DFT results

C40 CrSi2 [P6222], +0.5% uniaxial strain along [0001]
functional: SevenNet-l3i5 (machine-learned potential)
strain energy: 0.226 meV atom⁻¹
uniaxial tensile stress (negative in compression): 1.187 GPa

R-phase TiNi [P-3], +2.25% shear strain between [0001] and [1-100]
functional: MEAM (force field)
remark: doubtful: this method may have relaxed the cell to another structure than the given one
strain energy: 0.283 meV atom⁻¹
shearing stress (τ): 0.382 GPa

AlGa7As2Sb6 [Pm], +0.8% biaxial strain in the (001) plane
functional: PET-OMAD-S+D3(BJ) (machine-learned potential)
strain energy: 0.803 meV atom⁻¹
average in-plane stress (σ_xx + σ_yy)/2 (tensile > 0): 0.608 GPa

PdPtGeSi [Pm], +2% uniaxial strain along [001]
functional: SevenNet-l3i5 (machine-learned potential)
strain energy: 1.389 meV atom⁻¹
uniaxial tensile stress (negative in compression): 1.388 GPa

NbPt [Pmma], +1.2% shear strain between [010] and [001]
functional: PET-OMAD-S (machine-learned potential)
strain energy: 0.492 meV atom⁻¹
shearing stress (τ): 0.655 GPa

Ni4Co5 [I4/mmm], +0.75% shear strain between [001] and [110]
functional: EAM (force field)
strain energy: 0.180 meV atom⁻¹
shearing stress (τ): 0.647 GPa

HfSnO4 [Pmn21], +2% uniaxial strain along [001]
functional: DFT (r2SCAN)
strain energy: 1.992 meV atom⁻¹
uniaxial tensile stress (negative in compression): 2.765 GPa

InSiS3 [P-31m], +3% uniaxial strain along [1-100]
functional: MACE-MPA-0+D3(BJ) (machine-learned potential)
strain energy: 5.467 meV atom⁻¹
uniaxial tensile stress (negative in compression): 2.626 GPa

Si [Ia-3], +3% uniaxial strain along [110]
functional: PET-OMAD-S (machine-learned potential)
strain energy: 4.875 meV atom⁻¹
uniaxial tensile stress (negative in compression): 2.989 GPa

Pd8Sn3 [C2/m], +1.5% uniaxial strain along [100]
functional: DFT (PBEsol)
strain energy: 0.785 meV atom⁻¹
uniaxial tensile stress (negative in compression): 1.199 GPa

GaAl6NAs6 [Cm], +2.4% uniaxial strain along [100], other dimensions held
functional: MACE-MPA-0 (machine-learned potential)
strain energy: 3.982 meV atom⁻¹
uniaxial tensile stress (negative in compression): 2.478 GPa

Ni2Se3 [R-3], -0.5% biaxial strain in the (0001) plane
functional: PET-MAD-S 1.6 (machine-learned potential)
strain energy: 0.399 meV atom⁻¹
average in-plane stress (σ_xx + σ_yy)/2 (tensile > 0): -0.736 GPa

h-BN [P63/mmc], -1.5% biaxial strain in the (0001) plane
functional: GFN1-xTB (tight binding)
strain energy: 14.63 meV atom⁻¹
average in-plane stress (σ_xx + σ_yy)/2 (tensile > 0): -17.59 GPa

Mo11W [Immm], +1.8% shear strain between [001] and [010]
functional: PET-MAD-S 1.6 (machine-learned potential)
strain energy: 1.565 meV atom⁻¹
shearing stress (τ): 1.803 GPa

Sr3BaO8 [Pmm2], +1.12% shear strain between [001] and [100]
functional: PET-MAD-S 1.6 (machine-learned potential)
remark: doubtful: it relaxed to a cell whose proportions differ from the given one's by over 8%
strain energy: 0.295 meV atom⁻¹
shearing stress (τ): 0.459 GPa

FeB-type MnB [Pnma], +1.5% uniaxial strain along [010], other dimensions held
functional: PET-OMat-S (machine-learned potential)
strain energy: 3.719 meV atom⁻¹
uniaxial tensile stress (negative in compression): 9.201 GPa

HfIn2SiO7 [Cm], -0.8% uniaxial strain along [001]
functional: DFT (PBEsol)
strain energy: 0.336 meV atom⁻¹
uniaxial tensile stress (negative in compression): -0.824 GPa

CV2 [P-3m1], +1.2% uniaxial strain along [0001]
functional: PET-MAD-S 1.6 (machine-learned potential)
strain energy: 2.181 meV atom⁻¹
uniaxial tensile stress (negative in compression): 5.161 GPa

Ni3CaSi2 [P6/mmm], +2% biaxial strain in the (10-10) plane, other dimensions held
functional: PET-OMat-S (machine-learned potential)
strain energy: 10.49 meV atom⁻¹
average in-plane stress (σ_xx + σ_yy)/2 (tensile > 0): 5.715 GPa

FeRuP4 [P2/m], +2% biaxial strain in the (001) plane, other dimensions held
functional: rMS-RPBEl
strain energy: 15.55 meV atom⁻¹
average in-plane stress (σ_xx + σ_yy)/2 (tensile > 0): 8.989 GPa

TaAs2 [C2/m], -2% biaxial strain in the (001) plane
functional: DFT (PBEsol)
strain energy: 14.74 meV atom⁻¹
average in-plane stress (σ_xx + σ_yy)/2 (tensile > 0): -6.704 GPa

Bi4SSeTe4 [R3m], +1% uniaxial strain along [11-20]
functional: r2SCAN+rVV10
strain energy: 0.556 meV atom⁻¹
uniaxial tensile stress (negative in compression): 0.568 GPa

hexagonal delafossite CuYO2, -1.2% biaxial strain in the (10-10) plane
functional: PET-OMAD-S+D3(BJ) (machine-learned potential)
strain energy: 3.747 meV atom⁻¹
average in-plane stress (σ_xx + σ_yy)/2 (tensile > 0): -3.394 GPa

Pb2STe [R3m], +1% biaxial strain in the (0001) plane, other dimensions held
functional: DFT (r2SCAN)
strain energy: 1.989 meV atom⁻¹
average in-plane stress (σ_xx + σ_yy)/2 (tensile > 0): 1.065 GPa

Fe6Co2Pt3Ni [Amm2], +1.5% biaxial strain in the (100) plane
functional: EAM (force field)
strain energy: 0.991 meV atom⁻¹
average in-plane stress (σ_xx + σ_yy)/2 (tensile > 0): 0.677 GPa

NaCsBr2 [P4/nmm], -1.5% biaxial strain in the (001) plane
functional: PET-OMAD-S (machine-learned potential)
strain energy: 1.744 meV atom⁻¹
average in-plane stress (σ_xx + σ_yy)/2 (tensile > 0): -0.513 GPa

Cu2Pd8Fe [C2/m], +2% biaxial strain in the (001) plane, other dimensions held
functional: DFT (PBEsol)
remark: doubtful
strain energy: 14.23 meV atom⁻¹

Fe6InSb [P4/mmm], +3.6% biaxial strain in the (001) plane, other dimensions held
functional: PET-OMat-S (machine-learned potential)
strain energy: 25.19 meV atom⁻¹
average in-plane stress (σ_xx + σ_yy)/2 (tensile > 0): 7.273 GPa

Tl3AsS3 [R3m], +1.6% biaxial strain in the (0001) plane, other dimensions held
functional: LAK
strain energy: 1.607 meV atom⁻¹
average in-plane stress (σ_xx + σ_yy)/2 (tensile > 0): 0.602 GPa

Ag9InSn2 [P-6m2], +3% biaxial strain in the (0001) plane, other dimensions held
functional: DFT (PBEsol)
remark: doubtful
strain energy: 19.22 meV atom⁻¹

PbSrGe2O6 [Fm-3m], -0.75% uniaxial strain along [111]
functional: vdW-DF3-opt2
strain energy: 0.731 meV atom⁻¹
uniaxial tensile stress (negative in compression): -2.569 GPa

Nb2AsP [Cm], -1.5% uniaxial strain along [001]
functional: SevenNet-0 (machine-learned potential)
strain energy: 1.915 meV atom⁻¹
uniaxial tensile stress (negative in compression): -2.377 GPa